(101) surface of α-cristobalite SiO2 with 4.9 Q³ silanols/nm², band of the Si-O stretch of OH bonded to Hf and Si (one mode per cell) at the reacting site after the step O-Hf(OMe)3* + H2O → O-Hf(OH)(OMe)2* + MeOH (earlier: Hf(OMe)4 monomer binds at O-H and loses OMe as MeOH), supercell cross-section 1.6 nm²
functional: DFT (PBEsol)
remark: not checked against measurements; the product may have lower forms
IR intensity per cell from the dynamic dipole normal to the surface: 53 km/mol